crystal & symmetry & system & theory & remark & result \\
\hline
gas-phase reaction [Zr(SH)4]2 → 2 Zr(SH)4 & - & - & a collision-limit estimate on CCSD(T)//PBE0-D3(BJ) & not checked against measurements & upper-bound log10 k(p→∞) at 200 °C, with k in s⁻¹ 4.6; upper-bound log10 k(p→∞) at 300 °C, with k in s⁻¹ 7.3; upper-bound log10 k(p→∞) at 400 °C, with k in s⁻¹ 9.2 \\
loss of one O atom from adsorbed CO$_2$ to the Mo(110) surface, leaving CO* and O*, at a carbon precoverage of 5.3 atoms per nm² & - & supercell area of 1.12 nm² & optB88-vdW//rev-vdW-DF2 & the same calculation in rev-vdW-DF2 missed its lab check on clean surfaces' barriers; the layer has a lower arrangement that the search missed; the surface itself rearranges; any barrier to entering the layer is left out & apparent activation barrier, referenced to the gas-phase reactant -1.76 eV \\
electron-induced heterolysis CF$_3$SH → CF$_3$⁺ + SH⁻ in the gas phase & - & parent molecule: trifluoromethanethiol & PBE0-D3(BJ)//ωB97X-D3(BJ) & not checked against measurements & 0 K thermochemical threshold energy 10.06 eV \\
substitutional Hf on the Mo site next to Se vacancy in freestanding 2H-MoSe$_2$ monolayer & - & - & HSE06 & - & stable charge state at midgap Fermi level -1 e; highest accessible stable charge state q 0.00 e; q$_{min}$ (stable charge states) -2 e \\
AlN(0001) with 0.75 ML NH$_2$ + 0.25 ML NH$_3$ on the surface Al atoms & - & reaction N-H* + HfCpCl3 → N-HfCl3* + CpH (HfCpCl3 = trichloro(cyclopentadienyl)hafnium), supercell area 1.00 nm², p$_{gas}$ = 10 Pa & transition-state theory on optB88-vdW//r2SCAN+rVV10 & r2SCAN+rVV10 missed its lab check on sticking probabilities; the polar slab has an unscreened field; the saddle may be that of another motion; with estimated vibrations & log10 of the first-order rate constant for reaction of the adsorbed species, in s⁻¹, at 250 °C -3.8 \\
hydroxylated rutile SnO2(110), with 4.7 terminal OH and 4.7 bridging OH per nm², after adsorbing 0.8 HF per nm² & - & 1.29 nm² supercell & r2SCAN+rVV10 & from a provisional projection; sensitive to the slab's thickness & F-Sn ICOHP (avg.), added F attached to 1 Sn -5.03 eV; mean BO(F–Sn) by ICOBI, added F bonded to 1 Sn 0.46 \\
gas-phase reaction InCl(OiPr)2 → In(OiPr)2 + Cl & - & - & a collision-limit estimate on ωB97M-V//PBE0-D3(BJ) & not checked against measurements & upper-bound log10 k(p→∞) at 200 °C, with k in s⁻¹ -24.8; upper-bound log10 k(p→∞) at 300 °C, with k in s⁻¹ -17.5; upper-bound log10 k(p→∞) at 400 °C, with k in s⁻¹ -12.4 \\
amorphous indium gallium oxide with an atomic In:Ga ratio of 1:1 & - & O atom (bonded to 2 In and 1 Ga; 2.87 Å from the defect) at an O vacancy holding one H (charge +1; as H on metal; the missing O was bonded to 1 In and 2 Ga; nearest metals Ga at 1.7 Å, In at 2.2 Å, Ga at 2.8 Å, In at 3.4 Å and Ga at 3.6 Å) & r2SCAN & such values missed their lab check; a learned potential made the glass; includes a lasting rearrangement of the glass & ¹⁷O quadrupolar coupling constant C_Q 5.36 MHz; EFG asymmetry parameter η 0.81 \\
Si0.5Ge0.5(100)-(2×1), with one F on each dimer atom & - & etch step (*Si)GeF3 + *Si-F → *Si + *Si + GeF4(g) (GeF4 leaving, with a neighbour's F; once the site has reacted with 2 F2), at a site where one Ge atom starts bonded to F at 1.70, F at 1.74, F at 1.75, Si at 2.38 Å, 1.22 nm² cell & HSE06-D3(BJ)//r2SCAN+rVV10 & r2SCAN+rVV10 missed its lab check on barriers; a higher saddle may lie on the way; a lower path may exist; one random arrangement of the alloy; other bonds change too; the saddle covers only a later part of the step; the saddle covers only part of the step & barrier for the reverse step, starting from an intermediate 0.87 eV \\
tetragonal Al3 Ti1 & I4/mmm, no. 139 & nitrogen in an interstitial position (N$_{\mathrm{i}}$), in equilibrium with NH$_3$ and H$_2$ at 1 bar each, compound phases excluded & r2SCAN+rVV10 on rescaled r2SCAN geometries & not checked against measurements; beyond the dilute limit, so only a formal value & log10 of the nitrogen solubility (atoms per host atom) at 100 °C 5.9; log10 of the nitrogen solubility (atoms per host atom) at 400 °C 3.8; log10 of the nitrogen solubility (atoms per host atom) at 800 °C 3.0 \\
short-circuited Mo(110)/Hf$_{0.5}$Zr$_{0.5}$O$_2$(001)/Mo(110) capacitor with a polar Pca2_1 film & - & 8 cation planes thick, ordered alloy, bcc Mo strained to fit the film, abrupt single-domain model, polarization counted from cubic fluorite, polarized from bottom to top, with one O vacancy between cation planes 6 and 7 from the bottom, on a site that is threefold in the bulk, one per 79 Å², neutral cell, planes counted from the interface that the polarization points away from & r2SCAN+rVV10 & not checked against measurements & out-of-plane polar cation–anion displacement in cation layer 2 0.27 Å; out-of-plane polar cation–anion displacement in cation layer 3 0.28 Å; out-of-plane polar cation–anion displacement in cation layer 4 0.28 Å; out-of-plane polar cation–anion displacement in cation layer 5 0.29 Å; out-of-plane polar cation–anion displacement in cation layer 6 0.28 Å; out-of-plane polar cation–anion displacement in cation layer 7 0.29 Å \\
3C-SiC & F-43m & Na on C's site, charge +3, Na relaxed off the site, no free-carrier scattering, 1e20 defects/cm³ & HSE06 (partly with r2SCAN force constants) + T-matrix and Boltzmann transport & the same calculation in r2SCAN missed its lab check on dopants that give free carriers; the defect's scattering is probably a little low; from a small supercell, whose images affect the defect strongly; rough, as an atom is too loosely held to be harmonic & LTC at 300 K with a 20 nm boundary MFP 28.1 W/(m K); LTC at 300 K with a 100 nm boundary MFP 58.6 W/(m K); LTC at 300 K with a 1000 nm boundary MFP 93.3 W/(m K) \\
amorphous indium zinc oxide with an atomic In:Zn ratio of 1:3 & - & Zn atom (bonded to 4 O at 1.91 to 2.19 Å), pristine, quenched model 4 & LAK on r2SCAN geometries & such values missed their lab check; a learned potential made the glass & C_Q(⁶⁷Zn) -26.9 MHz \\
amorphous mixed oxide of indium, gallium and zinc in the atomic proportions 3:1:1 & - & O atom (bonded to 3 In and 1 Zn; 3.89 Å from the defect) at interstitial H (charge -1; as a hydroxyl; nearest metals In at 2.7 Å, In at 2.8 Å, In at 2.9 Å, In at 3.0 Å and Zn at 3.1 Å) & r2SCAN & such values missed their lab check; a learned potential made the glass; metals trap two of the electrons, and in HSE06 such forms are almost never as stable as charge +1; includes a lasting rearrangement of the glass & ¹⁷O quadrupolar coupling constant C_Q 2.51 MHz; EFG asymmetry parameter η 0.72 \\
antipolar orthorhombic (Pbca) Hf0.5Zr0.5O2 with Gd on 6.25% of the cation sites and compensating vacancies on 1.56% of the O sites & - & clamped to the polar phase's (111) plane at +2% biaxial strain, in its own lowest orientation, one quasi-random Hf15Zr15Gd2O63 cell & HSE06 on r2SCAN+rVV10 geometries & not checked against measurements; 4f levels left out & computed band gap E$_g$ (counting any defect levels) 5.2 eV \\
Ga dangling bond (backed by three As) with added Cl near the interface of Al2O3 on In0.5Ga0.5As(110) & - & 0.8 Å into In$_{0.5}$Ga$_{0.5}$As from interface 2, the lower-side (110) In$_{0.5}$Ga$_{0.5}$As–Al$_2$O$_3$ interface & HSE06 & one site in one model; the site was built around H, so may be tight; a lower structure may be missing; the passivant also bonds to other atoms; includes a wider rearrangement of the stack; not checked against measurements & binding energy of Cl relative to a free Cl atom (positive if bound), charge state 0 before and after binding 4.71 eV; binding energy relative to an isolated Cl atom (positive if bound) with the Fermi level at the valence band maximum of In$_{0.5}$Ga$_{0.5}$As 3.49 eV; energy gain on capture of a neutral Cl atom from vacuum (Fermi level at the centre of the In$_{0.5}$Ga$_{0.5}$As gap, positive if exothermic) 3.75 eV; energy released on binding a free Cl atom with the Fermi level at the bottom of the In$_{0.5}$Ga$_{0.5}$As conduction band 4.01 eV \\